Simulation summary

* HfMg4N4 (No. 215), neutral Hf-on-Mg antisite (HfMg) (site 1 of 2), 36-atom cell, from the pure elements: PBEsol formation energy 1.10 eV
* Bi2GeS2Te2, sheet: PBEsol (remark: doubtful) electron affinity 5.19 eV
* beta-indium monoselenide, sheet, 2 layers: PBE+D3(BJ) (remark: without LO-TO splitting) highest zone-center phonon frequency 226 cm-1
* lithium orthoantimonate (No. 139), (100) facet, 10.4 Å film: LDA (remark: doubtful: it includes the strain energy of another functional's geometry) surface energy 0.89 J/m2
* K2NiF4-type MnO4Sr2, neutral Mn vacancy (VMn), 28-atom cell: LDA+U net spin moment of the cell 1.001 μB, largest spin moment on one atom 2.855 μB
* CoCuSi4 (No. 166): PBEsol lattice constant a 3.856 Å, lattice constant c 18.80 Å, density 4.831 g/cm³, mean distance to the nearest neighbour 2.312 Å, shortest distance between two atoms 2.274 Å
* indium phosphide, (110) facet, 16.6 Å film: PBEsol mean distance to the nearest neighbour 2.529 Å, distance between the film's outermost nuclei 15.02 Å, shortest distance between two atoms 2.509 Å
* CuAuTe (Cmcm): MACE-MPA-0 (machine-learned potential) volume 23.3 Å³/atom
* In3GaN2As2 (Pm): PET-OMat-S (machine-learned potential) longitudinal speed of sound in a polycrystal 4.461 km/s, transverse speed of sound in a polycrystal 2.315 km/s, elastic Debye temperature 280.8 K
* ordered Mg0.5Zn0.5Se, (11-20) film, about 8 Å thick ({110} on the underlying cubic axes): PBEsol calculated band gap 2.26 eV
* GeSb2SeTe3 (No. 160): LDA (remark: doubtful: the gap is so narrow that the bands may be inverted) mean electron effective mass 0.13 m_e
* Mo2Si6W (No. 21): HSE03 calculated widest gap near the Fermi level 0.275 eV, calculated gap between filled and empty levels 0.275 eV
* GaLi2Rh (No. 216), (110) facet, 8.4 Å film: LDA (remark: doubtful: it includes the strain energy of another functional's geometry) surface energy 1.28 J/m2
* C6GePbSi6Sn2 (No. 6): PBEsol density of states within about 0.4 eV of the Fermi level 0.166 states/eV per atom
* Cu3Ga (No. 194): PBE density of states within about 0.2 eV of the Fermi level 0.300 states/eV per atom
* CoCu2Ni (No. 25): r2SCAN volume 11.1 Å³/atom